ZnMg2Cd3Te6 (P31m, no. 157) by GGA-PBEsol → calculated density 5.130 g cm⁻³, mean nearest-neighbor separation 2.731 Å, lattice parameter along the a axis 7.843 Å, lattice parameter c 7.394 Å, Zn–neighbour distance averaged over the 4 closest atoms 2.642 Å, Mg–neighbour distance averaged over the 4 closest atoms 2.801 Å
Si8GeC7 (Pm, no. 6) by GGA-PBE → calculated density 3.264 g cm⁻³, mean nearest-neighbor separation 1.873 Å, lattice parameter along the a axis 5.703 Å, b-axis lattice constant 3.154 Å, lattice parameter c 10.79 Å, conventional unit-cell parameter β 90.25 °
In2AlGaO6 (Cm, no. 8) by GGA-PBE → calculated density 5.832 g cm⁻³, mean nearest-neighbor separation 1.956 Å, lattice parameter along the a axis 12.32 Å, b-axis lattice constant 3.162 Å, lattice parameter c 6.429 Å, conventional unit-cell parameter β 106.2 °
BiCdO2Br (P21/m, no. 11) by PBE+D3(BJ) → calculated density 7.117 g cm⁻³, mean nearest-neighbor separation 2.295 Å, lattice parameter along the a axis 6.395 Å, b-axis lattice constant 4.204 Å, lattice parameter c 7.650 Å, conventional unit-cell parameter β 100.5 °